First-principles data

When one impact of a neutral 25 eV He atom on bare W(100) (incident along the normal, on a line that passes 0.93 Å from W at the top and 1.44 Å from W 1.5 Å below the top, slab at 0 K, depths below the host's highest atom, negative above it) is calculated with r2SCAN molecular dynamics (remark: one trajectory, not a mean), the increase in potential energy at t = 415.6 fs is 14.21 eV.
When Ga,V:HfO<sub>2</sub>, orthorhombic Pbcn, 9.38% Ga + 9.38% V on cation sites (fully relaxed, single Hf<sub>26</sub>Ga<sub>3</sub>V<sub>3</sub>O<sub>64</sub> SQS) is calculated with HSE06 on r2SCAN+rVV10 geometries (remark: not checked against measurements), the highest occupied level relative to that of the polar Pca2_1 phase, aligned at the anions is -0.16 eV and the CBM position referenced to the CBM of the polar Pca21 phase, using anion alignment is 0.23 eV.
When one triplet O2 molecule in amorphous-phase Ga<sub>2</sub>O<sub>3</sub> (min.-energy site, 1 cell, d(center–nearest atom) = 2.59 Å in pristine glass, min. contact d(O···O) = 2.58 Å) is calculated with PBE0-D3(BJ) on r2SCAN+rVV10 geometries (remark: not checked against measurements; a learned potential made the glass; the search can miss sites where the gas takes an electron or reacts), the solution energy (relative to the free gas, negative if bound) is 0.18 eV.
We ran DD-PBE0 on HSE06 geometries on the (S<sub>O</sub> + Zr<sub>Si</sub>) complex in quartz (silica) (P3<sub>2</sub>21, trigonal) (charge -1, spin 1/2, about C1 symmetry, nucleus: O with 2 Si at 1.62 Å, 3.3 Å from the atom with the most spin) and found that its ¹⁷O A<sub>iso</sub> is -8.56 MHz, its anisotropic ¹⁷O hyperfine coupling constant b (A∥ = a + 2b) is -0.65 MHz, its ¹⁷O quadrupolar coupling constant C<sub>Q</sub> is -5.39 MHz and its spin-up minus spin-down electron count in the atom's Voronoi cell is 0.013 electrons.
We ran r2SCAN on In on Hf's site next to S on O's site in monoclinic HfO2 (P21/c) (charge -1, on the O site with 3 Hf at 2.04 to 2.14 Å, atom: Hf with 6 O at 2.04 to 2.27 Å and 1 S at 2.53 Å, 2.5 Å from the defect) and found that its QTAIM atomic charge of Hf in the ground state is 2.58 e and its defect-induced change in the Bader charge on hafnium is -0.07 e.
We ran PBEsol on rescaled r2SCAN geometries on cleavage through a sheet of Pd on Cu sites in the (100) plane of Cu (Fm-3m) (3.92 Pd per nm² or 1 per 4 primitive cells of the plane, neutral cell, cut between atomic planes 1.79 Å apart) (remark: not checked against measurements) and found that its relaxed cleavage energy (sum over both faces) is 3.62 J m⁻².
We ran harmonic transition-state theory on optB88-vdW//rev-vdW-DF2 on the reaction Mo(CH2CHCH2)Cp(CO)* → Mo(CH2CHCH2)(CO)* + (Cp)* on Mo(321) (remark: the same calculation in rev-vdW-DF2 missed its lab check on barriers; an adsorbate's ring lies on the surface, and has nearly left its metal; the saddle is mainly another motion than the bond's breaking) and found that its log10 k<sub>fwd</sub> (s⁻¹) at 200 °C is 10.9, its log10 k<sub>fwd</sub> (s⁻¹) at 300 °C is 11.2 and its log10 k<sub>fwd</sub> (s⁻¹) at 400 °C is 11.5.
When N-site O at the Σ5 (310)[001] symmetric tilt grain boundary of cubic rock-salt TiN (solute at the most compressed N site of the GB, 1 atom per 0.57 nm²) is calculated with r2SCAN (remark: not checked against measurements), the solute binding energy relative to a substitutional site in bulk TiN, negative if bound is 0.31 eV.